At the transition-state theory on r2SCAN+rVV10 level, tricarbonyl(1,3-cyclohexadiene)ruthenium adsorbed on Cu2O(100) slab with 5.6 bridge-bonded OH per nm² (native Cu oxide model) (lateral cell area 1.43 nm², under 10 Pa of gas) (remark: not checked against measurements) shows a log10 of the equilibrium fractional coverage by the intact molecule, ignoring reactions (250 °C) of -7.0.

At the transition-state theory on rev-vdW-DF2//r2SCAN+rVV10 level, triethylaluminium adsorbed on a full inhibitor layer of (dimethylamino)trimethylsilane (bound by SiMe3(NMe2) → SiC5H14N* + ½ H2; 1.9 per nm²) on bare Ru(0001) (1.57 nm² cell, gas at 10 Pa) (remark: not checked against measurements; the inhibitors move aside, over an unknown barrier; with estimated vibrations) shows a log10 of the equilibrium fractional coverage by the intact molecule, ignoring reactions (250 °C) of -8.2.

At the transition-state theory on optB88-vdW//r2SCAN+rVV10 level, 1,2-ethanedithiol adsorbed on amorphous Si3N4 surface with 4.3 NH2 nm⁻² and 4.3 NH nm⁻² (lateral cell area 1.16 nm², under 10 Pa of gas) (remark: not checked against measurements; one patch of a glass that a learned potential made; the slab has a lower form) shows a log10 of the equilibrium fractional coverage by the intact molecule, ignoring reactions (250 °C) of -4.6.

At the transition-state theory on ωB97M-V//r2SCAN+rVV10 level, benzoic acid adsorbed on non-crystalline Al2O3 with 7.2 surface OH groups per square nanometer (lateral cell area 1.11 nm², under 10 Pa of gas) (remark: not checked against measurements; includes a surface proton's move; one patch of a glass that a learned potential made; the slab has a lower form) shows a log10 of the equilibrium fractional coverage by the intact molecule, ignoring reactions (250 °C) of -0.2.

At the transition-state theory on r2SCAN+rVV10 level, MoCl5 adsorbed on a full inhibitor layer of bis(dimethylamino)dimethylsilane (bound by SiMe2(NMe2)2 → SiC6H17N2* + ½ H2; 2.0 per nm²) on clean Mo(110) (lateral cell area 1.54 nm², under 10 Pa of gas) (remark: not checked against measurements; the adsorbed precursor is ionized, so this holds only at about one per cell; with estimated vibrations) shows a log10 of the equilibrium fractional coverage by the intact molecule, ignoring reactions (400 °C) of 0.0.

According to transition-state theory on rev-vdW-DF2//r2SCAN+rVV10, tricarbonyl(2,3-dimethylbutadiene)ruthenium adsorbed on a full inhibitor layer of acetic acid (bound by AcOH + OH* → C2H3O2* + H2O; 0.7 per nm²) on methylated amorphous SiO2 (a model of SiOCH), with 2.8 Si-CH3 and 1.4 OH per nm² (1.45 nm² cell, gas at 10 Pa) (remark: not checked against measurements; one patch of a glass that a learned potential made; the slab may have a lower form; with estimated vibrations) has a log10 of the equilibrium fractional coverage by the intact molecule, ignoring reactions (250 °C) of -10.4.

According to transition-state theory on rev-vdW-DF2//r2SCAN+rVV10, tetrakis(tert-butoxo)hafnium adsorbed on a full inhibitor layer of bis(dimethylamino)dimethylsilane (bound by SiMe2(NMe2)2 → SiC4H12N* + C2H6N*; 1.3 per nm²), less one molecule per cell, on clean W(110) (lateral cell area 1.48 nm², under 10 Pa of gas) (remark: not checked against measurements; crowded by its periodic images; with estimated vibrations) has a log10 of the equilibrium fractional coverage by the intact molecule, ignoring reactions (250 °C) of -12.8.

According to transition-state theory on optB88-vdW//r2SCAN+rVV10, MoCl5 adsorbed on a full inhibitor layer of bis(dimethylamino)dimethylsilane (bound by SiMe2(NMe2)2 + H* → SiC4H12N* + C2H7N; 2.3 per nm²), less one molecule per cell, on hydroxylated m-ZrO2(-111) with 4.5 × 10¹⁴ bridging OH/cm² (lateral cell area 1.33 nm², under 10 Pa of gas) (remark: not checked against measurements; with estimated vibrations) has a log10 of the equilibrium fractional coverage by the intact molecule, ignoring reactions (400 °C) of 0.0.

At the transition-state theory on optB88-vdW//r2SCAN+rVV10 level, H2O adsorbed on a full inhibitor layer of trichloro(propyl)silane (bound by Si(nPr)Cl3 → SiC3H7Cl2* + Cl*; 2.0 per nm²) on bare Cu(111) (1.48 nm² cell, gas at 10 Pa) (remark: r2SCAN+rVV10 missed its lab check on layers' densities and losses; includes a rearrangement of the surface) shows a log10 of the equilibrium fractional coverage by the intact molecule, ignoring reactions (250 °C) of -8.9.

At the transition-state theory on optB88-vdW//r2SCAN+rVV10 level, bis(ethylbenzene)molybdenum adsorbed on clean Pt(111) (lateral cell area 1.07 nm², under 10 Pa of gas) (remark: not checked against measurements; a structure isn't fully relaxed; crowded by its periodic images; its electronic state is in doubt; the adsorbed molecule has a nearly broken bond) shows a log10 of the equilibrium fractional coverage by the intact molecule, ignoring reactions (250 °C) of 0.0.

At the transition-state theory on optB88-vdW//r2SCAN+rVV10 level, HfCl4 adsorbed on a full inhibitor layer of butanal (bound by butanal → C4H7O* + ½ H2; 5.6 per nm²), less one molecule per cell, on bare TiN(100) (1.78 nm² cell, gas at 10 Pa) (remark: not checked against measurements; it binds more strongly between the inhibitors; with estimated vibrations) shows a log10 of the equilibrium fractional coverage by the intact molecule, ignoring reactions (250 °C) of -8.7.

At the transition-state theory on r2SCAN+rVV10 level, tetrakis(ethylmethylamido)hafnium adsorbed on a full inhibitor layer of aniline (bound by aniline + OH* → C6H6N* + H2O; 4.2 per nm²), less one molecule per cell, on non-crystalline HfO2 with 6.7 surface OH groups per square nanometer (lateral cell area 1.19 nm², under 10 Pa of gas) (remark: not checked against measurements; crowded by its periodic images; one patch of a glass that a learned potential made; with estimated vibrations) shows a log10 of the equilibrium fractional coverage by the intact molecule, ignoring reactions (250 °C) of -8.1.